Calculated properties

Q: What does r2SCAN give for an O atom (bonded to 1 Ga and 2 Zn; 2.07 Å from the defect) at interstitial H (charge +1; as a hydroxyl; nearest metals Ga at 2.4 Å, Zn at 2.5 Å, Ga at 2.7 Å, Zn at 2.8 Å and In at 2.9 Å) in non-crystalline In–Ga–Zn oxide with [In]:[Ga]:[Zn] = 1:1:2 (remark: such values missed their lab check; a learned potential made the glass)?
A: The ¹⁷O quadrupolar coupling constant C_Q is 3.60 MHz and the EFG tensor asymmetry is 0.40.

Q: What does LAK on r²SCAN geometries give for an O atom (bonded to 3 In; 3.33 Å from the defect) at interstitial H (charge -1; as H on metal; nearest metals In at 1.9 Å, In at 2.0 Å, In at 2.8 Å, Zn at 3.0 Å and In at 3.2 Å) in amorphous indium zinc oxide with an atomic In:Zn ratio of 5:1 (remark: such values missed their lab check; a learned potential made the glass; usually not the lowest form at this charge; includes a lasting rearrangement of the glass)?
A: The ¹⁷O quadrupolar coupling constant C_Q is 4.56 MHz.

Task: estimate the r²SCAN with semicore states result for an O atom (bonded to 3 In and 1 Zn at 2.00 to 2.32 Å) in amorphous In-Zn oxide (In:Zn = 2:1) (defect-free, quenched sample 7) (remark: such values missed their lab check; a learned potential made the glass).
Answer: ¹⁷O quadrupolar coupling constant C_Q -3.00 MHz

Q: What does HSE06 on r²SCAN geometries give for an O atom (bonded to 3 In; 2.75 Å from the defect) at interstitial H (charge -1; as a hydroxyl; nearest metals Ga at 2.5 Å, In at 2.6 Å, In at 2.7 Å, Ga at 2.8 Å and In at 3.5 Å) in amorphous indium gallium oxide with an atomic In:Ga ratio of 2:1 (remark: such values missed their lab check; a learned potential made the glass; it may ionize in a larger cell; metals trap two of the electrons, and in HSE06 such forms are almost never as stable as charge +1)?
A: The ¹⁷O quadrupolar coupling constant C_Q is 4.43 MHz.

Task: estimate the HSE06 on r²SCAN geometries result for an O atom (bonded to 2 In and 2 Zn; 3.99 Å from the defect) at an O vacancy with one H 2.3 Å away (charge -1; as H on metal; the missing O was bonded to 1 In, 2 Ga and 1 Zn; the metals nearest to the vacant site are Ga at 1.6 Å, In at 1.7 Å, Ga at 2.5 Å, Zn at 2.6 Å and In at 3.7 Å) in non-crystalline In–Ga–Zn oxide with [In]:[Ga]:[Zn] = 1:2:1 (remark: such values missed their lab check; a learned potential made the glass; metals trap two of the electrons, and in HSE06 such forms are almost never as stable as charge +1).
Answer: ¹⁷O quadrupolar coupling constant C_Q -1.78 MHz

Task: estimate the LAK on r²SCAN geometries result for an O atom (bonded to 1 In, 1 Ga and 1 Zn at 1.81 to 2.01 Å) in non-crystalline In–Ga–Zn oxide with [In]:[Ga]:[Zn] = 1:4:1 (defect-free, melt-quenched sample 3) (remark: such values missed their lab check; a learned potential made the glass).
Answer: ¹⁷O quadrupolar coupling constant C_Q 4.79 MHz

Q: What does HSE06 on r²SCAN geometries give for an O atom (bonded to 3 Zn; to 4 Zn without the defect; 3.21 Å from the defect) at an O vacancy (charge +2; the missing O was bonded to 2 Ga and 1 Zn; nearest metals Zn at 2.3 Å, Ga at 2.9 Å, Ga at 2.9 Å, Zn at 3.0 Å and Zn at 3.2 Å) in amorphous gallium zinc oxide with an atomic Ga:Zn ratio of 1:5 (remark: such values missed their lab check; a learned potential made the glass; includes a lasting rearrangement of the glass)?
A: The ¹⁷O quadrupolar coupling constant C_Q is 4.18 MHz.

Q: What does HSE06 on r²SCAN geometries give for an O atom (bonded to 1 In, 1 Ga and 1 Zn; 3.22 Å from the defect) at interstitial H (charge -1; as a hydroxyl; nearest metals Ga at 2.4 Å, In at 2.7 Å, Ga at 2.8 Å, Ga at 3.0 Å and Ga at 3.0 Å) in amorphous In-Ga-Zn oxide (In:Ga:Zn = 3:2:1) (remark: such values missed their lab check; a learned potential made the glass; metals trap two of the electrons, and in HSE06 such forms are almost never as stable as charge +1)?
A: The ¹⁷O quadrupolar coupling constant C_Q is 5.32 MHz.

Q: What does r²SCAN with semicore states give for an O atom (bonded to 1 In and 2 Ga at 1.86 to 2.22 Å) in amorphous indium gallium oxide with an atomic In:Ga ratio of 1:5 (defect-free, melt-quenched sample 6) (remark: such values missed their lab check; a learned potential made the glass)?
A: The ¹⁷O quadrupolar coupling constant C_Q is 4.85 MHz.

Q: What does r2SCAN give for an O atom (bonded to 3 In; 2.79 Å from the defect) at an O vacancy (charge +2; the missing O was bonded to 4 In; nearest metals In at 2.0 Å, In at 2.6 Å, In at 2.6 Å, In at 2.7 Å and In at 3.6 Å) in non-crystalline In–Ga–Zn oxide with [In]:[Ga]:[Zn] = 4:1:1 (remark: such values missed their lab check; a learned potential made the glass; includes a lasting rearrangement of the glass)?
A: The ¹⁷O quadrupolar coupling constant C_Q is 4.61 MHz and the EFG tensor asymmetry is 0.44.

Task: estimate the r2SCAN result for an O atom (bonded to 3 Ga; 3.94 Å from the defect) at interstitial H (charge -1; as a hydroxyl; nearest metals Ga at 2.4 Å, Ga at 2.5 Å, Ga at 2.8 Å, Ga at 3.0 Å and Ga at 3.2 Å) in amorphous Ga-Zn oxide (Ga:Zn = 5:1) (remark: such values missed their lab check; a learned potential made the glass; metals trap two of the electrons; includes a lasting rearrangement of the glass).
Answer: ¹⁷O quadrupolar coupling constant C_Q 3.72 MHz and EFG tensor asymmetry 0.11

Task: estimate the r2SCAN result for an O atom (bonded to 3 In; 3.59 Å from the defect) at an O vacancy with one H 2.9 Å away (charge -1; as H on metal; the missing O was bonded to 1 In and 2 Ga; the metals nearest to the vacant site are Ga at 1.4 Å, Ga at 1.6 Å, In at 2.2 Å, Ga at 2.8 Å and Ga at 3.5 Å) in non-crystalline In–Ga–Zn oxide with [In]:[Ga]:[Zn] = 2:3:1 (remark: such values missed their lab check; a learned potential made the glass; metals trap two of the electrons, and in HSE06 such forms are almost never as stable as charge +1).
Answer: ¹⁷O quadrupolar coupling constant C_Q 3.68 MHz and EFG tensor asymmetry 0.49

Q: What does LAK on r²SCAN geometries give for an O atom (neighbours Ga at 1.91 Å (which has 4 O), Zn at 2.01 Å (5 O), Zn at 2.03 Å (4 O), Zn at 2.09 Å (4 O); 3.14 Å from the defect) at an O vacancy holding two H (charge 0; as two H on metals; the missing O was bonded to 2 Ga and 1 Zn; nearest metals Ga at 1.7 Å, Ga at 2.9 Å, Ga at 3.1 Å, Zn at 3.6 Å and Ga at 3.7 Å) in amorphous gallium zinc oxide with an atomic Ga:Zn ratio of 1:1 (remark: such values missed their lab check; a learned potential made the glass; includes a lasting rearrangement of the glass)?
A: The ¹⁷O quadrupolar coupling constant C_Q is 2.40 MHz and the EFG tensor asymmetry is 0.84.

Task: estimate the r2SCAN result for an O atom (bonded to 1 In and 3 Zn; 3.65 Å from the defect) at an O vacancy holding one H (charge -1; as H on metal; the missing O was bonded to 1 In and 3 Zn; nearest metals Zn at 1.6 Å, Zn at 1.9 Å, In at 2.1 Å, Zn at 2.5 Å and Zn at 3.1 Å) in amorphous In-Zn oxide (In:Zn = 1:5) (remark: such values missed their lab check; a learned potential made the glass; it may ionize in a larger cell; metals trap two of the electrons, and in HSE06 such forms are almost never as stable as charge +1).
Answer: ¹⁷O quadrupolar coupling constant C_Q -2.60 MHz and EFG tensor asymmetry 0.82

Q: What does HSE06 on r²SCAN geometries give for an O atom (bonded to 4 In; 3.97 Å from the defect) at interstitial H (charge +1; as a hydroxyl; nearest metals In at 2.8 Å, In at 2.9 Å, In at 2.9 Å, In at 3.0 Å and In at 3.0 Å) in non-crystalline In–Ga–Zn oxide with [In]:[Ga]:[Zn] = 10:1:1 (remark: such values missed their lab check; a learned potential made the glass; includes a lasting rearrangement of the glass; the sign means little, as η is near 1)?
A: The ¹⁷O quadrupolar coupling constant C_Q is 1.98 MHz.

Q: What does HSE06 on r²SCAN geometries give for an O atom (bonded to 2 In and 1 Ga; 3.75 Å from the defect) at an O vacancy (charge 0; the missing O was bonded to 2 In and 2 Zn; nearest metals Zn at 1.6 Å, Zn at 1.8 Å, In at 1.8 Å, In at 2.5 Å and Zn at 3.7 Å) in non-crystalline In–Ga–Zn oxide with [In]:[Ga]:[Zn] = 3:1:1 (remark: such values missed their lab check; a learned potential made the glass)?
A: The ¹⁷O quadrupolar coupling constant C_Q is 5.01 MHz.